amorphous Al2O3 MIM capacitor with Ru(0001) electrodes, mean line of the regular Ru atoms inside the electrode in a stack
functional: PBEsol ΔSCF on r2SCAN geometries
remark: one small model of the interface; the stack has a lower, rebuilt form
Fermi-referenced Ru 3d binding energy of the solid minus the vacuum-referenced value for RuO4 gas: -14.58 eV